Calculated properties

formula; system; theory; remark; transition-state energy referenced to the reactants at infinite separation [eV]; surface reaction barrier starting from the adsorbed state [eV]; ΔE_TS = E_TS(with inhibitor) − E_TS(without inhibitor), best site on each surface [eV]
clean Cu(111); "reaction Hf(OtBu)4 → Hf(OtBu)3* + OtBu* (Hf(OtBu)4 = tetrakis(tert-butoxo)hafnium) at a full inhibitor layer of 3-hexyne (bound by hexyne → C6H9* + ½ H2; 2.7 per nm²), A = 1.48 nm² per cell"; optB88-vdW//r2SCAN+rVV10; "not checked against measurements; a higher saddle may lie on the way; an unconfirmed saddle"; 2.20; 3.58; 2.96